First-principles data

crystal & case & functional & remark & core-level C 1s binding-energy shift (relative to C bonded to 3 H and C in gaseous BEt3) [eV] \\
\hline
α-cristobalite SiO$_2$(101) slab with single (Q3) silanols at a coverage of 4.9 nm⁻² & C atom (in C2H5Cl3Mo; bonded to 3 H and C) of the adsorbed product of the step O-MoCl4* + BEt3 → O-MoEtCl3* + BEt2Cl (earlier: MoCl5 binds at O-H and loses Cl as HCl), surface coverage 0.61 nm⁻² & PBEsol ΔSCF on r2SCAN+rVV10 geometries & not checked against measurements; the product may have lower forms & 0.10 \\